Computed values

Formula  Case  Method  Remark  ¹⁷O quadrupolar coupling constant C_Q [MHz]
non-crystalline InGaZnO4 formed by cooling at 3 kelvin per picosecond  O atom (bonded to 1 In, 1 Ga and 1 Zn at 1.85 to 2.22 Å), defect-free, quenched sample 5  LAK on r2SCAN geometries  such values missed their lab check; a learned potential made the glass  3.47